Simulation summary

According to r2SCAN+rVV10, Ba₂CuPdO₄ (Pmma) has a formation enthalpy of -1.8 eV per atom.
At the r2SCAN level, LiCa₂Os₃ (R3̄m) shows a magnetic moment of 0.0 μ_B/atom.